DFT results

At the r²SCAN level, the (331) surface plane of cubic SnHg2Th (Fm-3m) shows a γ_surf of 0.51 J m-2.
According to r2SCAN+rVV10, the (331) surface plane of AlSb (remark: may be polar) has a γ_surf of 0.98 J m-2.
According to r²SCAN, the (111) surface plane of cubic AlLiSi (F-43m) (remark: may be polar) has a γ_surf of 1.03 J m-2.
At the r2SCAN+rVV10 level, the (10-10) surface plane of hexagonal SnSc2N (P63/mmc) shows a γ_surf of 1.39 J m-2.
At the r2SCAN+D4 level, the (20-1) surface of P (C2/m) (remark: perhaps lowered by a distortion) shows a γ_surf of 0.13 J m-2.
At the r²SCAN level, the (10-11) surface plane of trigonal Ca2H3Cl (P-3m1) (remark: may be polar) shows a γ_surf of 0.76 J m-2.
According to r²SCAN, the (201) surface plane of orthorhombic GaNiTm (Pnma) (treated as non-magnetic) has a γ_surf of 1.53 J m-2.
According to r²SCAN, the (001) surface plane of T2-phase Ta5GeB2 has a γ_surf of 2.66 J m-2.
At the r²SCAN level, the (111) surface plane of monoclinic TiMnNa2S4 (P2/m) shows a γ_surf of 0.31 J m-2.
According to r²SCAN, the (110) surface of Mn2FeSi (F-43m) has a γ_surf of 2.07 J m-2.
According to r²SCAN, the (110) surface plane of cubic Bi4Cu3Nd3 (I-43d) has a γ_surf of 0.97 J m-2.
According to r²SCAN, the (0001) surface plane of hexagonal Mg15Si (P-6m2) has a γ_surf of 0.57 J m-2.